First-principles data

* Mg₂GeSeBrCl₃ (No. 164): r2SCAN formation energy -1.57 eV per atom
* ZnCl₂ (No. 164): r2SCAN formation energy -1.35 eV per atom [experimental value: ZnCl2 (phase not stated): formation enthalpy = -415.05 kJ/mol (298.15 K)]